DFT results

bare Cu(100), surface Cu atom (bonded to 8 Cu, and to Cl of the adsorbate; 0.1 Å above the adsorbate-free surface's top heavy atom) beside intact adsorbed SiMe3Cl, coverage 0.99 per nm²
functional: RPBE ΔSCF on r2SCAN+rVV10 geometries
remark: its lab check passed, but had no case like this
Cu 2p3/2 binding energy (referenced to the Fermi level, calibrated to one measured line): 932.48 eV
Cu 2p3/2 binding energy shift relative to the substrate peak: -0.33 eV